Formula	Space group	System	Theory	E$_{vac}$ − E$_{CBM}$ [eV]
As$_3$B$_2$In$_2$P	Cm	(010) surface plane, 9.3 Å film	HSE12s	3.81